Calculated properties

revPBE gives a 2D form of Al3TeSeS an ionization energy of 5.6 eV.
WC predicts that a 2D form of ordered Sn0.5Ge0.5SSe (-2% uniaxial strain along a shortest lattice vector) has an ionization energy of 5.6 eV.
SCAN predicts that a sheet of Sn2SO (-1% biaxial strain in its plane) (remark: doubtful) has an ionization energy of 5.2 eV.
DFT-PBE predicts that a 2D form of molybdenum(IV) selenide (MoSe2) (+0.5% uniaxial strain in its plane, at right angles to a shortest lattice vector) has an ionization energy of 5.3 eV.
DFT-r2SCAN gives a 2D form of GeSb2Se4 (-2% uniaxial strain in its plane, at right angles to a shortest lattice vector) (remark: doubtful) an ionization energy of 4.9 eV.
DFT-HSE06 gives a 2D form of tungsten(IV) selenide (WSe2) (+4% biaxial strain in its plane) an ionization energy of 5.6 eV.
DFT-HSE06 gives a 2D form of Sb2SeTe2 (+3% biaxial strain in its plane) (remark: doubtful) an ionization energy of 5.4 eV.
DFT-PBE gives a 2D form of gallium monoselenide (GaSe) (+0.8% biaxial strain in its plane) an ionization energy of 5.8 eV.
vdW-DF2 gives a sheet of Mo3S5Te (remark: doubtful) an ionization energy of 5.4 eV.
WC gives a 2D form of PtZrS2Se2 (+4.5% uniaxial strain along a shortest lattice vector) (remark: doubtful) an ionization energy of 5.9 eV.
DFT-r2SCAN gives a 2D form of GeBi2Te4 an ionization energy of 5.4 eV.
DFT-PBE gives a 2D form of WSeTe (-1% biaxial strain in its plane) (remark: doubtful) an ionization energy of 5.2 eV.
DFT-PBE gives a 2D form of ordered AlSe0.5S0.5 an ionization energy of 6.0 eV.
DFT-r2SCAN gives a 2D form of lead monosulfide (PbS) an ionization energy of 4.6 eV.
DFT-PBE predicts that a 2D form of hafnium triselenide (HfSe3) (on the lattice of HfTe3) has an ionization energy of 5.3 eV.
DFT-PBE predicts that a sheet of Sb2Se3 has an ionization energy of 5.2 eV.
DFT-r2SCAN predicts that a 2D form of ZrSSe (remark: doubtful) has an ionization energy of 6.9 eV.
DFT-r2SCAN predicts that a sheet of In6Se5S (+2% uniaxial strain along a shortest lattice vector, other dimensions held) has an ionization energy of 6.2 eV.
DFT (LDA) gives a 2D form of Si3C5 (-0.8% biaxial strain in its plane) (remark: doubtful) an ionization energy of 5.1 eV.
DFT (LDA) gives a sheet of ZnH2O2 an ionization energy of 3.9 eV.
DFT-r2SCAN gives a 2D form of zirconium disulphide (ZrS2) an ionization energy of 6.8 eV.
DFT-PBEsol predicts that a 2D form of GST-124 (GeSb2Te4) (remark: doubtful) has an ionization energy of 4.6 eV.
HSE06@PBE gives a 2D form of germanium(II) telluride (GeTe) an ionization energy of 4.1 eV.
DFT-PBE gives a 2D form of tungsten(IV) sulfide (WS2) (+0.5% biaxial strain in its plane) an ionization energy of 5.7 eV.
DFT-r2SCAN gives a sheet of GeSnI4 an ionization energy of 6.0 eV.
DFT-PBE predicts that a sheet of ZrSnS4 has an ionization energy of 6.5 eV.
HSE06@PBE predicts that a 2D form of BiSbS3 has an ionization energy of 6.2 eV.
DFT-HSE06 predicts that a sheet of HfTiS2Se2 (remark: doubtful: the step to a band edge, which was taken from another method's bands, may not hold here) has an ionization energy of 5.8 eV.
DFT-HSE06 predicts that a 2D form of GeBiSbTe4 (+2% uniaxial strain in its plane, at right angles to a shortest lattice vector) (remark: doubtful) has an ionization energy of 5.5 eV.
HSE06@PBE gives a 2D form of germanium(II) sulfide (GeS) an ionization energy of 5.5 eV.
LAK gives a 2D form of ordered W0.25Mo0.75S0.25Se1.75 (-1% biaxial strain in its plane) (remark: doubtful) an ionization energy of 5.6 eV.
DFT-PBEsol gives a 2D form of diantimony tritelluride (Sb2Te3) an ionization energy of 4.9 eV.